HSE gives VPd5 (Cmmm) a net moment of 0.27 μB/atom. r²SCAN gives Sr2RuCdO6 (C2/m) a net moment of 0.20 μB/atom. HSE gives perovskite BiInO3 (Pna2_1) (+1.5% (010) biaxial strain) a lowest optical phonon at the zone centre (negative if imaginary) of 23.52 cm⁻¹. HSEsol gives HfTaWMo (Pmmm) a volume of 17.0 Å³/atom. GAM predicts that InGa3PSb3 (P3m1) (+1% uniaxial strain parallel to [0001]) has a volume of 30.7 Å³/atom. r2SCAN+D3(BJ) gives TaMo2S5Se (P3m1) a density of states within about 0.2 eV of the Fermi level of 0.266 states/eV per atom. GGA-PBEsol gives W4VRu (P4/mmm) a volume of 14.9 Å³/atom. GGA-PBEsol predicts that CaV2O6 (C2/m) has a mean electronic relative permittivity of 3.833 and a long-wavelength refractive index (mean over directions) of 1.958. r²SCAN gives HfZr2SnC4 (P3m1) (remark: without LO-TO splitting) a top optical phonon of 678 cm-1. HSE predicts that RuAsSe (P2_1/c) has a density of 8.172 g/cm³, a mean distance to the nearest neighbour of 2.431 Å, a lattice constant a of 6.047 Å, a lattice constant b of 6.056 Å, a lattice constant c of 6.122 Å and a β of the conventional cell of 112.4 °. In the lab, it shows a density of 8.11 g/cm³ (arsenopyrite type, 298 K, X-ray density). r²SCAN predicts that CuGa2Te4 (P-42m) has a density of states within about 0.2 eV of the Fermi level of 0.492 states/eV per atom. MACE-MPA-0 (machine-learned potential) gives Ta7WN8 (P-3m1) a bulk modulus of 412 GPa. HSE predicts that WMoNiAl (F-43m) (remark: without LO-TO splitting) has a top optical phonon of 315 cm-1. r²SCAN predicts that LaAuOS (Cmme) has an energy of formation of -2.22 eV/atom. r²SCAN gives ordered Zn0.5Hg0.5Te (P3m1) (+3% (11-20) biaxial strain) a lattice constant a of 4.543 Å, a lattice constant c of 15.24 Å, a density of 6.534 g/cm³, a mean distance to the nearest neighbour of 2.756 Å, a shortest distance from Hg to its first shell of neighbours of 2.839 Å and a longest distance from Hg to its first shell of neighbours of 2.874 Å. r²SCAN gives K3BAsP (Cc) a hole mass (harmonic mean over directions) of 1.117 m_e, a highest zone-centre vibration of the computed cell of 1077 cm⁻¹ and an energy of mixing from K3BP2 and K3BAs2 in the C2/c structure of -0.202 meV/atom.